{"formula": "SiH2(NHtBu)2 adsorbed on a free monolayer of WS2", "case": "coverage 0.72 per nm², intact", "xc": "r2SCAN+rVV10", "shortest adsorbate-surface H(ads)···S(surf) contact (non-bonded) [angstrom]": 2.79}
{"formula": "CH4 adsorbed on zinc-blende ZnS(110), with one H2S for each top Zn, a third of them split into SH and H", "case": "coverage 0.82 per nm², intact", "xc": "r2SCAN+rVV10", "shortest adsorbate-surface H(ads)···S(surf) contact (non-bonded) [angstrom]": 3.10, "maximum adsorption-induced C–H bond length change [angstrom]": 0.003}